Computed values

| Crystal | Case | Functional | Remark | Quadrupole coupling C_Q of ¹¹⁵In [MHz] | Field-gradient asymmetry η |
|---|---|---|---|---|---|
| amorphous InGaZnO4 of low density (4.75 g/cm³) | In atom (with a share of the trapped electrons; neighbours O at 2.11, 2.12 and 2.21 Å; nearest metal Zn at 2.64 Å; 1.87 Å from the defect) at an O vacancy (charge 0; the missing O was bonded to 2 In and 1 Zn; nearest metals Zn at 1.6 Å, In at 1.9 Å, In at 2.5 Å, Ga at 3.0 Å and Ga at 3.5 Å) | HSE06 on r2SCAN geometries | such values missed their lab check, which had only other elements; a learned potential made the glass | -271 | 0.23 |